Computed values

A surface Ti atom (bonded to 5 N, and to C of the adsorbate; 0.1 Å below the adsorbate-free surface's top heavy atom) beside intact adsorbed CF2 on bare TiN (100) substrate (coverage 0.86 per nm²) was studied in r2SCAN on r2SCAN+rVV10 geometries, where its ground-state partial charge on Ti from Bader analysis equals 1.84 e and its final-state Bader charge of Ti, including the core-hole charge equals 1.46 e.